First-principles data

SevenNet-l3i5 (machine-learned potential) gives Ni substituting for Pd (12-fold site) in Pd5AgSi [P4/mmm] (1 in 20) a substitution energy E$_{sub}$ of 0.7 eV.
r²SCAN gives the neutral O interstitial in Ga$_{3}$CuBa [I4mm] (25-atom host supercell) a largest displacement magnitude among host-lattice atoms of 0.275 Å.
rVV10 gives a neutral W vacancy (site 2 of 2) in ordered Ta$_{0.5}$Nb$_{0.5}$WS$_{4}$ [P3m1] (36-atom host supercell) a density of states N(E) averaged over approximately E$_{F}$ ± 0.4 eV of 0.411 states/eV per atom.
r²SCAN gives Pt incorporated on the Pd sublattice in RuPdCaGe$_{2}$ [I$\bar{4}$m2] (1 of 5 replaced) a cell length a of 4.156 Å, a unit cell dimension c of 10.51 Å, an average bond length at the dopant site (4 nearest neighbors) of 2.464 Å and a change in cell volume per atom of -0.006 %.
PET-OMat-S (machine-learned potential) predicts that Ru incorporated on the Rh sublattice in RhV$_{7}$ [Im$\bar{3}$m] (1 of 4 replaced) has a substitution energy E$_{sub}$ of 0.0 eV.
r²SCAN gives a (110)-oriented surface of ordered IrIn$_{0.5}$Ga$_{0.5}$ [P4/mmm] (slab thickness = 10.5 Å) an electron work function of 4.9 eV.
r²SCAN predicts that a (010)-oriented surface of TiMn$_{2}$S$_{4}$ [Cm] (slab thickness = 4.8 Å) (remark: doubtful) has an ionization potential (IP) of 5.6 eV.
HSE predicts that ZnHg$_{2}$Te$_{3}$ [P3m1] (remark: doubtful: it includes the strain energy of another functional's geometry) has a formation energy of -0.4 eV atom⁻¹.